First-principles data

1. Ni-Pt-Ga compound NiPtGa (P6_3/mmc): r2SCAN meta-GGA N(E_F) with SOC 0.32 per eV per atom